Crystal  Space group  Functional  Remark  Result
caesium hexafluoroosmate(V)  R-3m, No. 166  PBE0  -  largest atomic spin magnetic moment 1.510 Bohr magnetons
Co₅GaAl₄  P4/mmm, No. 123  PBEsol  without LO-TO splitting  highest Γ-point phonon frequency 414 cm-1